Within GGA-PBEsol, a (0001) thin film of Bi₃Mn₂ (approx. thickness 9 Å, Cr instead of the outermost Mn) is found to have an average distance from each atom to its closest neighbor of 2.710 angstrom, an out-of-plane distance between the outermost atoms of 8.413 angstrom and a shortest interatomic distance between a substituted site and the remainder of the film of 2.691 angstrom.

Mn₂WSi (space group Fm3̄m) was studied in r2SCAN+SOC, where its electronic density of states near the Fermi level (within about 0.4 eV) equals 0.427 states/eV per atom.

A neutral Ti-on-Zr antisite defect (TiZr) in a sheet of TiZr₂Se₆ (36-atom host supercell, chemical potentials taken from the elemental phases) was studied in MACE-MPA-0 (machine-learned potential), where its defect formation energy equals 0.7 eV.

Substitutional Au on the In site (AuIn) in L12 InPt₃ (space group Pm3̄m) (substitution level 1/8) was studied in vdW-DF2, where its ΔE_sub equals 1.5 eV.